ωB97X-D3(BJ) gives gaseous ReO3(NH2)⁺ (doublet, cation of: amidotrioxorhenium) a maximum Hirshfeld Nα − Nβ on one O atom of 0.13 and a Hirshfeld spin population on the NH2 ligand of 0.90.
RPBE//rev-vdW-DF2 gives the Si-terminated RhSi(011) surface (MnP type, axes b < a < c) with adsorbed Rh atoms (surface cell area 1.58 nm²) (remark: not checked against measurements; the surface itself rearranges; lies above a mixture of thinner and denser layers in rev-vdW-DF2) a mean energy of formation per adsorbate from Rh(s) at 7.6 per nm² of 0.29 eV, a mean energy of formation per adsorbate from Rh(s) at 10.1 per nm² of 0.24 eV and a mean energy of formation per adsorbate from Rh(s) at 15.2 per nm² of 0.22 eV.
r2SCAN-D4//PBE0-D3(BJ) gives the gas-phase reaction Co(acnac)3 → Co(acnac)2 + acnac (acnac: 4-methylamino-3-penten-2-onato) (remark: not checked against measurements; the functionals disagree widely; a ground state's spin is unsure) a BDE_298 of 226.6 kJ/mol.
r2SCAN ΔSCF on r2SCAN+rVV10 geometries predicts that an O atom (in a molecule with no bond to the surface; bonded to H and C; donating an H bond to O) of intact adsorbed CF3COOH on amorphous SiO2 with 4.1 Si-CH3 groups/nm² (coverage = 0.69/nm2) (remark: not checked against measurements; one small patch, and a learned potential made the glass) has a change in oxygen 1s binding energy from that of oxygen bonded to hydrogen and carbon in CF3COOH vapor of -2.12 eV, an initial-state part of the O 1s shift (relative to O bonded to H and C in gaseous CF3COOH) of -0.92 eV and a final-state (screening) part of the O 1s shift (relative to O bonded to H and C in gaseous CF3COOH) of -1.20 eV.
RPBE predicts that Ta at the Cu(111)/TaN(0001) coincidence interface with N-terminated WC-type TaN (A = 0.66 nm² per solute, coincidence lattice of 4:3 surface meshes, azimuthal rotation 30°, TaN strained by -0.6% and -0.6%) (remark: the same calculation in r2SCAN missed its lab check; an idealized interface, with no sites tried inside the TaN; the two sides sheared, so it depends on the coverage; the fracture surfaces are metastable) has a free-surface minus interface segregation energy per solute atom (Rice-Wang, negative = embrittling), with the solute on the TaN fracture surface of 0.25 eV.
r2SCAN gives TiN in Fm-3m (uniaxial tension along [100] superimposed on a constant hydrostatic tensile stress of 2 GPa, other stress components relaxed, stress and strain relative to the hydrostatic state) a lateral strain in the [010] direction at 1% elongation of -0.2 %, a lateral strain in the [010] direction at 2.5% elongation of -0.4 %, a lateral strain in the [010] direction at 5% elongation of -0.8 % and a lateral strain in the [010] direction at 7.5% elongation of -1.1 %.
RPBE//rev-vdW-DF2 gives SiF3CH3(ads) → SiF2CH3(ads) + F(ads) on Si-terminated C54-phase TiSi2(111) a transition-state energy referenced to the vapor-phase reactant of 1.37 eV.
HSEsol predicts that zinc-site ruthenium in ZnO (most stable geometry for each charge state) (remark: not checked against measurements) has a lowest eigenvalue of the elastic dipole tensor in charge state +1, with the Fermi level at the VBM (positive for lattice expansion) of 6.8 eV, a median eigenvalue of Pij for q = +1 and EF = Ev (positive = lattice expansion) of 8.1 eV and a maximum eigenvalue of the elastic dipole tensor Pij for q = +1 and EF = E_VBM (positive = expansive) of 8.1 eV.
HISS predicts that V_O in a-In-Zn-O (In:Zn = 1:2) (sample #2, 156 atoms) (remark: a learned potential made the glass; not checked against measurements; corrected for the glass's own relaxation) has an activation energy for long-range migration out of the deepest trap site, charge +2 of 1.18 eV.
r2SCAN+rVV10 predicts that the reaction In* + 3 F* + CO(g) → In vacancy + InF3(CO)(g) at a top In atom (originally bonded to 6 F) on InF3 (01-12) (1.17 nm² surface cell) (remark: not checked against measurements) has an overall reaction energy per atom removed of 4.52 eV.
DD-PBE0 on HSE06 geometries predicts that a vacancy on the carbon sublattice next to silicon-site arsenic in 4H-SiC in P63mc (4H polytype, charge +2, spin 1/2, on the hexagonal site of C and the hexagonal site of Si, about C3v symmetry, nucleus: C with 4 Si at 1.88 to 1.89 Å, 4.78 Å from the atom with the most spin, mean of 3 alike) has a ¹³C isotropic hyperfine parameter a_iso of 5.97 MHz, an anisotropic ¹³C HFC A_aniso (A∥ = A_iso + 2A_aniso) of 1.16 MHz and an integrated spin magnetization in the atom's Voronoi volume of 0.011 electrons.
PBE0-D3(BJ)//ωB97X-D3(BJ) predicts that the gas-phase ion-pair formation e⁻ + PtCl2(CO) → PtCl(CO)⁺ + Cl⁻ + e⁻ (remark: not checked against measurements) has a thermodynamic energy threshold E_thr at 0 K of 8.91 eV.
LDA gives w-AlN:B with B at 8.33% of cation sites (zero stress, one Al44B4N48 SQS supercell, best unconstrained minimum-energy path found for switching 48 f.u.) (remark: not checked against measurements) a ΔEsw (switching barrier) of 87.0 meV per formula unit.
rev-vdW-DF2 on r2SCAN+rVV10 geometries predicts that the reaction Si-O + NH3 → Si-NH2 + H-O of one molecule with one Si-O bond in amorphous-phase Al2SiO5 (one representative bond, r = 1.57 Å, attacked atom Si (neighbors O ×4), leaving atom O (neighbors Si ×1, Al ×1, bond angle 162°)) (remark: not checked against measurements; a learned potential made the glass; other bonds change too; the search is unsure in glasses with a metal) has an energy of the molecular precursor state relative to the gas-phase molecule plus the empty glass of -1.69 eV.
harmonic transition-state theory on RPBE//rev-vdW-DF2 gives splitting of SiH3CH3* into CH3* + SiH3* on the mixed nickel/silicon-terminated NiSi(111) surface a log10 of the reverse rate constant in s⁻¹ at 300 °C, per site at unit coverages of -11.0 and a log10 of the reactive sticking probability at 300 °C of -17.9.
r2SCAN+rVV10 predicts that a free-standing (110) slab of cubic (Fm-3m) HfO2 with 8 cation layers (adsorbate-free) (remark: not checked against measurements; the film left that phase as it relaxed, and what it became depends on the search) has a surface excess stress per side of the slab, parallel to the 5.04 Å cell axis (negative if compressive) of -12.14 N/m, an excess stress per surface transverse to the 5.04 Å cell edge (positive values tensile) of 9.25 N/m and a magnitude of the excess stress σxy per face (x along the 5.04 Å cell edge) of 0.05 N/m.
DD-RSH-CAM predicts that indium-site gadolinium in ZnInGaO4 in R3m has a lowest stable charge state of 0.00 e.
r2SCAN + Boltzmann transport with a constant mean free path gives CaAl2Ge2 in P-3m1 (r2SCAN-optimized geometry) (remark: this method missed its lab check; its Fermi surface is small, so slight doping could change this greatly; the mean Hall coefficient's sign depends on the scattering that is assumed; the bands' parts of the mean Hall coefficient nearly cancel, so unequal scattering could change even its sign; so anisotropic that a polycrystal's value can lie far from the mean) a low-field ordinary Hall constant at 295 K for a field applied along the a direction (positive if hole-like) of -43.3 ×10⁻¹⁰ m³/C, a low-field ordinary RH (295 K, H ∥ c) of -56.2 ×10⁻¹⁰ m³/C and a directionally averaged low-field Hall coefficient R0 at T = 295 K of -47.6 ×10⁻¹⁰ m³/C.
HSE06 on r2SCAN geometries gives a Zn atom (bonded to 4 O; 3.48 Å from the defect) at an O vacancy holding two H (charge 0; as two H on metals; the missing O was bonded to 4 In; nearest metals In at 2.1 Å, In at 2.1 Å, In at 2.3 Å, In at 2.5 Å and In at 3.5 Å) in amorphous oxide of In and Zn in the atomic ratio 1:1 (remark: such values missed their lab check; a learned potential made the glass; includes a lasting rearrangement of the glass) a C_Q (e²qQ/h) of ⁶⁷Zn of 20.3 MHz.
RPBE + Boltzmann transport predicts that L12 TaRh3 (remark: the same calculation in r2SCAN missed its lab check) has a phonon-limited electron mean free path at 295 K, calculated as ρλ divided by the phonon-limited resistivity of 10.6 nm and a current-weighted average mean free path of electrons at 295 K of 12.4 nm.
r2SCAN+rVV10//rev-vdW-DF2 predicts that the reaction Ru(C2H5)Cp(CO)2* + O* → Ru(C2H4)Cp(CO)2* + OH* on Ru(0001) precovered with 5.0 O per nm² (surface cell area 1.59 nm²) (remark: the same calculation in rev-vdW-DF2 missed its lab check on clean surfaces' barriers; the clean surface's cell may differ in width) has a difference in gas-referenced transition-state energy between the covered and clean surfaces (covered − clean) of 1.16 eV.
PBEsol gives rutile-type TiO2 with 2 substitutional Al on the Ti sublattice and 1 vacancy on the O sublattice per 16-formula-unit cell (lowest-energy configuration found, (101) film epitaxially strained to MoO2, space group P1, ideal rutile axes, single domain at 0 K and constant strain) (remark: the same calculation in r2SCAN+rVV10 missed its lab check; the rutile cell can't hold a distortion that may lower it; for one orientation of the dopants; the cell is polar, so this may be a frozen ferroelectric's response; undoped rutile TiO2 comes out much too soft) an isotropic average of the static dielectric tensor of 141, a static out-of-plane permittivity of 116, a static dielectric constant along a of 136, a static κ along the b axis of 156 and an εc(0) of 131.
PBEsol gives t-Hf0.5Zr0.5O2 (space group P42/nmc) co-doped with 6.25% Ga and 6.25% Sc on cation sites plus 3.12% compensating V_O per O site (cell and ions relaxed to zero stress, single Hf14Zr14Ga2Sc2O62 SQS cell) (remark: not checked against measurements) a direction-averaged optical permittivity of 5.28.
transition-state theory on optB88-vdW//r2SCAN+rVV10 gives HfI4 adsorbed on a full inhibitor layer of ethanol (bound by EtOH → C2H5O* + ½ H2; 6.7 per nm²), less one molecule per cell, on bare W(110) (1.48 nm² cell, gas at 10 Pa) (remark: not checked against measurements; the reference layer relaxed to a lower form; with estimated vibrations) a log₁₀ of the equilibrium fractional surface coverage of the undissociated molecule at 250 °C, reactions excluded of -8.7.
HSE06 ΔSCF on r2SCAN geometries gives N on O's site in Si2N2O in Cmc21 (charge -1, atom: N with 2 Si at 1.62 Å, part of the defect) (remark: such values missed their lab check) a N 1s binding energy shift with respect to the pristine bulk of -3.44 eV.
ωB97M-V//ωB97X-D3(BJ) gives gaseous TeHF (name: fluorohydridotellurium) a Te 5p contribution to the orbital from which the electron is removed in vertical ionisation of 92 %, a F 2p contribution to the orbital from which the electron is removed in vertical ionisation of 7 % and a r.m.s. radius of the orbital that loses an electron on vertical ionisation of 1.6 angstrom.
B2GP-PLYP-D3(BJ)//ωB97X-D3(BJ) predicts that the electron-impact fragmentation of PtCl2 gas into the cation PtCl⁺ and the atomic anion Cl⁻ (remark: not checked against measurements) has a thermodynamic energy threshold E_thr at 0 K of 9.52 eV.
r2SCAN gives the O-O pair (interstitial O) in Cu in Fm-3m (108-site supercell, 2.54 Å apart, sharing 2 host neighbours, each O beside 6 Cu) a V_rel(pair) − ΣV_rel(isolated defects) of -1.2 Å^3, a max. displacement of a matrix atom of 0.31 angstrom, an O Bader charge of -1.14 e and a closest O-Cu contact of 1.96 angstrom.
PBE0-D3(BJ) predicts that the gas-phase reaction Ta(N(CH3)2)5 → TaH(N(CH3)2)4 + CH3NCH2 (remark: the same calculation in ωB97M-V missed its lab check on main-group barriers; the saddle lies below the separated products) has a ΔH‡(298 K), single step of 160.6 kJ/mol and an entropy change on activation at 298 K and 1 bar, one step of 3 J/(mol K).
r2SCAN + T-matrix and Boltzmann transport predicts that zirconium at a substitutional site in Ge (charge-neutral defect, Zr displaced from the lattice site after relaxation) (remark: this method missed its lab check) has a number density of defects degrading the 300 K lattice thermal conductivity by 10% of 5e+18 cm⁻³ and a number density of defects degrading the 300 K lattice thermal conductivity by 50% of 8.6e+19 cm⁻³.
HISS gives amorphous indium zinc oxide (In:Zn = 2:1 in atomic ratio) with interstitial hydrogen (remark: a learned potential made the glass; not checked against measurements; leaves out levels buried in the valence band; some of its traps are shallow in r2SCAN, and may ionise in a larger cell) a standard deviation over sites of the filled Kohn-Sham defect level (charge -1, as a hydroxyl beside two trapped electrons) of 0.55 eV.
B3LYP-D4/C-PCM with no outer waters gives aqueous [Sn(HO2)2(OH)4]²⁻ (octahedral, singlet, ligand bound by 2 O, protonated at O ×2; ligand, in any protonation state: peroxide) an O–H distance for the bond involving the most positive hydrogen atom of 0.970 angstrom, a ZPVE of 221.8 kJ/mol and a tin coordination number (CN) of 6.